First-principles data

| crystal | space group | system | functional | remark | result |
|---|---|---|---|---|---|
| CaSnN2 | R-3m | at 300 K | r²SCAN | - | 50% quantile of the κL-weighted phonon frequency distribution for a 100 nm grain size 139 cm^-1; 90% quantile of the κL-weighted phonon frequency distribution for a 100 nm grain size 285 cm^-1 |
| CaI2·2H2O | C2/m, no. 12 | - | r²SCAN+rVV10 | - | average phonon frequency of the Ca atoms 180 cm^-1; average phonon frequency of the O atoms 349 cm^-1; average phonon frequency of the H atoms 1584 cm^-1; average phonon frequency of the I atoms 64 cm^-1 |
| MnS6F2 | C2/m | - | r²SCAN+rVV10 and HSE06 | - | max. polar LO freq. 473 cm^-1 |
| TbAs | Fm-3m | - | r²SCAN + SOC | The undoped crystal's own electrons and holes change the coefficient by 10 μV/K or more up to 10²⁰ per cm³ at 300 K, up to 10²¹ at 600 K and up to 10²¹ at 900 K, and the second set's often at heavier doping and lower temperature too. Those values, of which some even have their sign reversed, hang on the overlap, and on giving electrons and holes the same relaxation time. r2SCAN can close a real gap. In the DFT code and without spin-orbit coupling, HSE06 gives these bands no gap | undoped Seebeck coefficient at 300 K -7 μV K⁻¹; undoped Seebeck coefficient at 600 K -14 μV K⁻¹; undoped Seebeck coefficient at 900 K -18 μV K⁻¹ |